{"formula": "hydrolysis of the Si–N linkage of the SiF₂-NH moiety in a ring-shaped silicon nitride model cluster, SiF₂NH(SiH₂NH), in water with H₃O⁺ acting as the acid", "case": "3 extra explicit H2O, [etchant] = 1 M, direct route, no adduct", "xc": "PBE0-D3(BJ)/SMD//B3LYP-D4", "remark": "this method missed its lab check; rough, as its top isn't a saddle; ωB97M-V's Si-N barriers are far below those from measured etch rates", "Gibbs free energy barrier at 25 °C (largest rise from the reactants or any preceding minimum) [kJ mol⁻¹]": 40.3, "common logarithm of the transition-state theory (TST) rate per bond per second in 1 molar etchant at 25 °C": 5.7}
{"formula": "the reaction Rh(CH2CHCHCH2)(Cp)* + O* → Rh(Cp)* + CH2CHCH(CH2)O* on Rh(100)", "xc": "optB88-vdW//rev-vdW-DF2", "remark": "this method puts whole depositions too far uphill; an adsorbate's ring lies on the surface, and has nearly left its metal", "ΔEr (each adsorbed species calculated separately) [eV]": 0.13}
{"formula": "reaction AlH3(N(CH3)3)* → AlH2(N(CH3)3)* + H* on Al-terminated Al3Ta(110) precovered with 7.2 CH3 per nm²", "case": "A = 1.4 nm²", "xc": "harmonic transition-state theory on rev-vdW-DF2", "remark": "this method missed its lab check on clean surfaces' barriers; an adsorbed state may be short-lived; the layer has a lower arrangement that the search missed; only an estimate, as no saddle converged; may be too fast, as any rise to the separated fragments isn't counted", "log10 of the forward rate constant in s⁻¹ at 200 °C": 11.9, "log10 of the forward rate constant in s⁻¹ at 300 °C": 12.1, "log10 of the forward rate constant in s⁻¹ at 400 °C": 12.2}
{"formula": "(110) surface of tantalum carrying 0.8 Br per nm² on the terrace", "case": "etch step *Ta + *Br → TaBr(g) (the Ta is an adatom, and takes Br from the terrace), cell area 1.23 nm²", "xc": "RPBE//r²SCAN+rVV10", "remark": "not checked against measurements; a higher saddle may lie on the way; its electronic state is in doubt", "reaction barrier [eV]": 0.41}
{"formula": "cluster of 3 Pt atoms on the 2×1-reconstructed Si(100) surface with one H adsorbed on each dimer atom", "case": "energetically lowest form found, including reactive binding to the surface", "xc": "PBEsol", "remark": "the same calculation in r2SCAN+rVV10 missed its lab check; an atom lies within the surface; it reacts with the surface, and a lower structure may well be missing", "cluster binding energy per atom vs. separated adatoms on the surface (positive = bound) [eV]": 0.27, "per-atom energy with the bulk metal as zero [eV]": 0.19}
{"formula": "gaseous GeCl3(hfac)", "case": "name: trichloro(hexafluoroacetylacetonato)germane", "xc": "ωB97M-V//ωB97X-D3(BJ)", "energy change of the cation on relaxation from the neutral geometry [eV]": -0.76, "E(anion//anion) − E(anion//neutral) [eV]": -1.28}
{"formula": "VN", "sg": "P-6m2", "case": "Nb migration by the vacancy mechanism, on V's site, paired with a vacancy of V, rich limits set by the pure elements or spontaneous vacancies, ignoring other compounds", "xc": "RPBE on r²SCAN geometries", "remark": "the same calculation in r2SCAN missed its lab check; diffusion in real samples may be far faster", "Ea for diffusion, equilibrium cv, V-rich [eV]": 6.31, "Ea for diffusion, equilibrium cv, N-rich [eV]": 4.36}
{"formula": "diffusion of the pair of substitutional Si and a vacancy on Al sites along the (211) twin boundary in θ-CuAl2", "xc": "RPBE", "remark": "not checked against measurements; a lower path may exist", "migration barrier along [011̄] [eV]": 0.75, "in-plane diffusion barrier normal to [011̄] [eV]": 0.75, "migration barrier along the easiest direction, referenced to bulk [eV]": 0.05, "migration barrier in the easiest direction minus the bulk's, plus the segregation energy [eV]": -0.53}
{"formula": "layer of O atoms adsorbed on the Pt(111) surface", "case": "O areal density 10.6 atoms nm⁻²", "xc": "RPBE on rescaled rev-vdW-DF2 geometries", "remark": "the same calculation in rev-vdW-DF2 missed its lab check on pure metals; the layer reconstructs the surface, and other reconstructions may be lower", "mean adsorption energy per O atom, O taken from gaseous H₂O minus H₂, negative if exothermic [eV]": 1.82}
{"formula": "F in-diffusion saddle point for the Si termination of TaSi₂(101̄2)", "case": "F overlayer of 4.9 nm⁻² (5/cell), least-bound adatom between its lowest-energy sites at depth ≤ 2.15 Å and at 2.15–4.3 Å, the rest remaining on the surface", "xc": "rev-vdW-DF2", "remark": "the saddle leads to a state with a displaced host atom", "largest shift in a host atom's position caused by all fluorine atoms in the cell [Å]": 2.45, "host-lattice strain energy per cell due to all F atoms [eV]": 3.94}
{"formula": "F on O's site in amorphous In-Zn oxide (In:Zn = 1:3)", "case": "at an O site originally bonded to Zn at 1.99 Å, Zn at 2.02 Å, In at 2.13 Å, In at 2.30 Å, Fermi level at the conduction band minimum, against ½F2 and ½O2", "xc": "r²SCAN", "remark": "a learned potential made the glass; not checked against measurements; one site in one model; includes a lasting rearrangement of the glass", "E_form, charge state +1 [eV]": -1.51}
{"formula": "CaF2", "sg": "Fm-3m", "case": "Y on Ca's site next to a vacancy of Ca, in its lowest form at each charge", "xc": "r²SCAN", "remark": "not checked against measurements", "relaxation volume ΔV_rel of the 0 charge state [Å³]": 4.9}
{"formula": "polar orthorhombic (Pca21) Hf0.5Zr0.5O2 with Sr on 3.12% of the cation sites and compensating vacancies on 1.56% of the O sites", "case": "(001) film at 0% biaxial strain, one quasi-random Zr16Hf15SrO63 cell, uniform polarization reversal with oxygen crossing the cation planes, through Pbcm", "xc": "LDA", "remark": "not checked against measurements", "switching barrier Eb [meV per formula unit]": 147.1, "energy difference between the reversed and initial states at fixed dopant positions [meV per formula unit]": 0.5, "spontaneous polarization Ps (half the switched charge along c) [μC/cm2]": 65.0}
{"formula": "orthorhombic (Pca2_1) HfO₂(001) ferroelectric capacitor with Ti-terminated TiN(111) electrodes at zero bias", "case": "8 cation planes thick, rock-salt TiN strained to fit the film, abrupt single-domain model, polarization counted from cubic fluorite, with 1/2 O added for each outermost cation at its top interface, polarized away from the top interface, at the interface that the polarization points away from", "xc": "r²SCAN+rVV10", "remark": "not checked against measurements", "area-normalised count of contacts from film oxygen to electrode titanium [per nm²]": 34.4, "shortest contact distance between film O and electrode Ti atoms [Å]": 2.07, "interatomic distance averaged over O(film)···Ti(electrode) contacts [Å]": 2.17, "area-normalised count of contacts from film hafnium to electrode titanium [per nm²]": 24.2, "shortest contact distance between film Hf and electrode Ti atoms [Å]": 3.01, "interatomic distance averaged over Hf(film)···Ti(electrode) contacts [Å]": 3.44}
{"formula": "zinc-blende SiGe", "sg": "F-43m", "case": "Nb on Si's site, an ordered alloy, charge 0, spin 1/2, about D2d symmetry, nucleus: Si with 4 Ge at 2.39 to 2.40 Å, 7.85 Å from the atom with the most spin, mean of 8 alike", "xc": "r²SCAN on HSE06 geometries", "Voronoi atomic spin population ρ [electrons]": 0.001}
{"formula": "CuScP₂Se₆ monolayer with the CuInP₂S₆ prototype structure", "case": "relaxed from a polar start, dipole up", "xc": "PBEsol with spin-orbit coupling", "remark": "not checked against measurements; another form is lower than the polar one", "calculated band-gap energy [eV]": 1.3}
{"formula": "reaction Al(CH3)2(Cp)* → Al(CH3)2* + (Cp)* on Al-terminated Ni2Al3(10-11)", "xc": "rev-vdW-DF2", "Al-C bond length in the transition state (breaking bond) [Å]": 2.75, "imaginary frequency of the transition state (magnitude, rigid slab) [cm^-1]": 78, "net Bader charge of the adsorbate at the transition state [e]": -1.76, "ZPE correction to the forward barrier [eV]": 0.01}
{"formula": "GaF₃(011̄2) with a single GaF₃ unit added", "case": "reaction Ga(C2H5)2* + F* → GaF(C2H5)2(g) at the added Ga atom (originally bonded to 6 F), cell area 2.01 nm²", "xc": "r²SCAN+rVV10", "remark": "not checked against measurements", "desorption energy (E_des) of the etch product [eV]": 2.84}
{"formula": "deprotonation of [SnCl₂(H₂O)] to [SnCl₂(OH)]⁻ and H⁺ in aqueous solution", "xc": "r²SCAN-D4/SMD//B3LYP-D4 with no outer waters and a literature proton hydration energy", "remark": "the same calculation in ωB97M-V/SMD missed its lab check; the method's mean absolute error on like measurements is 4.0 log units", "pKa value at 25 °C": 3.7}
{"formula": "amorphous GaZnO_x (Ga/Zn = 1/5)", "case": "O atom (bonded to 1 Ga and 2 Zn; 2.62 Å from the defect) at an O vacancy (charge 0; the missing O was bonded to 1 Ga and 3 Zn; nearest metals Ga at 1.5 Å, Zn at 1.6 Å, Zn at 2.7 Å, Zn at 2.8 Å and Zn at 3.1 Å)", "xc": "r²SCAN", "remark": "not checked against measurements; a learned potential made the glass; with the core hole its sign may differ", "initial-state ΔBE(O 1s) vs. the O mean in the defect-free film [eV]": -0.33, "defect-induced initial-state shift in the O 1s binding energy of the same atom [eV]": -0.10}
{"formula": "rutile GeO₂", "case": "vanadium-on-germanium substitution, total magnetization (μB): 0 for q = +1, 1 for q = 0", "xc": "r²SCAN", "remark": "such values missed their lab check", "relaxation energy in charge state +1, from the equilibrium geometry of charge state 0 [eV]": 0.74, "Huang-Rhys parameter for charge state +1, from the relaxed geometry of charge state 0": 11, "ħΩ (charge +1, +1/0 configuration coordinate) [meV]": 59, "relaxation energy in charge state 0, from the equilibrium geometry of charge state +1 [eV]": 0.77, "Huang-Rhys parameter for charge state 0, from the relaxed geometry of charge state +1": 11, "ħΩ (charge 0, +1/0 configuration coordinate) [meV]": 60}
{"formula": "diffusion of the pair of substitutional Si and a vacancy on Rh sites along the Σ3 (112)[11̄0] symmetric tilt grain boundary in CsCl-type RhAl", "xc": "r²SCAN", "remark": "not checked against measurements; the defect's lowest form includes an antisite, and might come apart", "segregation energy referenced to the identical defect in bulk RhAl (negative values favor segregation) [eV]": -1.77}
{"formula": "bixbyite In₂O₃", "case": "calcium-on-indium substitution (Ca_In), +1 charge state on the C2 indium site, excluding phonon scattering by free carriers", "xc": "HSE06 (partly with r²SCAN force constants) + T-matrix and Boltzmann transport", "remark": "the same calculation in r2SCAN missed its lab check on dopants that give free carriers; the defect's scattering is probably a little low", "defect density required to reduce the lattice thermal conductivity by 10% at 300 K [cm⁻³]": 6.9e+19}
{"formula": "O-adsorbed Ir(100) (θ = 6.8 O/nm², initially adsorbate-free surface)", "case": "cell area 1.18 nm²", "xc": "r²SCAN+rVV10", "mean net atomic charge (Bader) before modification, surface Ir that gains 1 added O neighbors [e]": -0.06, "mean Bader charge of surface Ir bonded to 1 added O, after modification [e]": 0.36, "mean d(Ir–Ir) of intact back bonds, pre-modification, surface Ir receiving 1 added O [Å]": 2.673, "average length of the unbroken Ir–Ir back bonds after surface modification, for surface Ir atoms with 1 added O attached [Å]": 2.702}
{"formula": "wurtzite-phase Al₀.₆₇Sc₀.₃₃N(0001) layer between two platinum (111) contacts held at the same potential", "case": "8 cation planes thick, ordered alloy with zigzag chains of the rarer cation, fcc Pt strained to fit the film, abrupt single-domain model, with Sc in place of all the outermost cations at its top interface, polarized away from the top interface, at the interface that the polarization points away from", "xc": "r²SCAN+rVV10", "remark": "not checked against measurements", "interplanar distance from the film's interfacial cation layer to the nearest electrode plane [Å]": 2.67, "rumpling of the electrode's first atomic plane [Å]": 0.09, "σ_Bader (electrode half next to the interface) [e/nm²]": 0.62, "mean Bader charge q_Bader of the film's outermost N [e]": -1.47, "height of the film's outermost N atom relative to its last cation plane [Å]": 1.34}
{"formula": "the reaction 3/2 ScCp2Cl(g) + 11/2 SiH2I2(g) → ScSi(s) + 1/2 ScCl3(g) + 2 SiHI3(g) + 5/2 SiI2(g) + 15/2 C2H2(g) + 9/2 H2(g)", "xc": "r²SCAN+rVV10//rev-vdW-DF2", "remark": "this method missed its lab check, putting depositions too far uphill", "electronic reaction energy ΔEr [eV]": 23.31, "thermodynamic driving force as ΔG of reaction at 200 °C, each gas at 1 bar [eV]": 15.12, "thermodynamic driving force as ΔG of reaction at 300 °C, each gas at 1 bar [eV]": 13.61, "thermodynamic driving force as ΔG of reaction at 400 °C, each gas at 1 bar [eV]": 12.08}
{"formula": "reaction [Rh(NH₃)₂(H₂O)₄]³⁺ + NH₃ ⇌ [Rh(NH₃)₃(H₂O)₃]³⁺ + H₂O in aqueous solution", "xc": "ωB97M-V/SMD//B3LYP-D4 with no outer waters", "remark": "this method missed its lab check; the method's mean absolute error on like measurements is 9.3 log units", "binding constant expressed as log10 K at 25 °C": 12.1, "standard-state reaction Gibbs free energy (25 °C) [kJ mol⁻¹]": -69.1}
{"formula": "the gas-phase ligand exchange Ru(CH3)2Cl2 + Al(CH3)3 → Ru(CH3)3Cl + Al(CH3)2Cl", "xc": "r²SCAN-D4//ωB97X-D3(BJ)", "remark": "not checked against measurements", "ΔH_rxn at 298 K [kJ mol⁻¹]": -74.8}
{"formula": "Ge(100)-2×1 surface saturated with H–Ge–Ge–OH dimers, all oriented the same way within a row", "case": "reacted CO (turned into CHO2 (with OH from the slab, on Ge)), surface coverage 0.78 nm⁻²", "xc": "r²SCAN on r²SCAN+rVV10 geometries", "remark": "other products may be lower", "adsorbate-induced VL shift vs. the surface before adsorption [eV]": 0.01}
{"formula": "amorphous HfO₂ on an amorphous InGaZnO₄ substrate", "case": "O atom (bonded to 2 Hf at 1.98 Å with an angle of 169°; 1.0 Å from the defect's centre; 2.4 Å into the amorphous HfO2 from the interface) at an O vacancy (charge 0; 1.9 Å into the amorphous HfO2 from the interface) in a stack", "xc": "r²SCAN ΔSCF on HSE06 geometries", "remark": "atoms' shifts narrowly missed their lab check; one small model of the interface; includes a wider rearrangement of the stack; atoms move off their sites; the carrier is trapped on other atoms nearby", "O 1s BE shift vs. the same atom without the defect [eV]": -0.20}
{"formula": "2H-MoTe₂", "sg": "P6₃/mmc, #194", "case": "beryllium-on-molybdenum substitution (Be_Mo)", "xc": "DD-RSH-CAM", "remark": "not converged with the cell's size; a charge may not be stable", "(+/0) donor level above the valence band [eV]": 0.11, "(+/0) donor level below the conduction band [eV]": 1.03}
{"formula": "the gas-phase dissociative electron attachment e⁻ + ScCl2(OtBu) → ScCl2⁻ + OtBu", "xc": "PBE0-D3(BJ)//ωB97X-D3(BJ)", "remark": "not checked against measurements", "Eth (thermochemical, 0 K) [eV]": 3.63}